* α-strontium aluminate: r2SCAN temperature coefficient of the band gap at room temperature -1.32 meV/K, zero-point renormalization of the band gap -673 meV, E_g(300 K) − E_g(static lattice) -913 meV, change in band gap from 0 to 300 K -240 meV, Tr(ε_∞)/3 2.80
* HfZr₃O₈ in I-42m: r2SCAN lattice dilation term of the bandgap temperature coefficient at room temperature -0.07 meV/K, implicit (lattice dilation) part of the zero-point bandgap correction -27 meV, lattice-expansion term of the band-gap renormalisation at room temperature -38 meV